First-principles data

Crystal & Symmetry & System & Theory & Remark & Surface energy [J/m^2] & experiment \\
\hline
hexagonal GaBa$_3$N$_3$ & P6$_3$/m & (0001) face, film thickness 5.7 Å & PET-MAD-S 1.6 (machine-learned potential) & - & 0.42 & - \\
tetragonal MgPbO$_2$ & P4/nmm & (100) face, film thickness 8.0 Å & SevenNet-l3i5+D3(BJ) (machine-learned potential) & - & 0.91 & - \\
tetragonal Sn$_2$AuCu$_2$Ag & I4mm & (100) face, film thickness 6.2 Å & PBEsol & - & 0.93 & - \\
beta-Sn$_3$N$_4$ & - & (0001) face, film thickness 5.2 Å & BLYP & doubtful: it includes the strain energy of another functional's geometry & 1.36 & - \\
A7 Sb & - & (11$\bar{2}$0) face, film thickness 10.8 Å & PBE & doubtful: it includes the strain energy of another functional's geometry & 0.36 & - \\
monoclinic PtNi & C2/m & (100) face, film thickness 4.4 Å & MEAM (force field) & - & 1.71 & - \\
Cr3B4 & Immm & (100) surface, 5.8 Å film & PBE & doubtful & 3.59 & - \\
α-Ti & - & (0001) face, film thickness 9.2 Å & CHGNet 0.3.0 (machine-learned potential) & - & 0.63 & Ti (P63/mmc): mean surface energy 1.7 J/m² \\